Crystal  Symmetry  System  Functional  Remark  Result
(010) In4La3Mg2 surface  #12  slab thickness = 7.4 Å  SG4  -  work function Φ 3.48 eV
Zn6Cu5Pd  #65  neutral Zn vacancy (next to 6 Cu, 2 Pd and 4 Zn), 36-atom cell, chemical potentials of the pure elements  HSE06  doubtful: it includes the strain energy of another functional's geometry  formation energy E_f 1.13 eV
(100) ScY4S4 surface  #87  slab thickness = 8.4 Å  r²SCAN  -  density of states within about 0.2 eV of the Fermi energy 0.554 states/eV per atom
PtAuAg2  Pmm2  -  r²SCAN  -  density of states within about 0.2 eV of the Fermi energy 0.321 states/eV per atom; average Fermi velocity 8.673 10⁵ m/s